{"formula": "GaTeI", "sg": "Pnnm", "xc": "HSE06+D3", "net magnetic moment [μB per atom]": 0.00}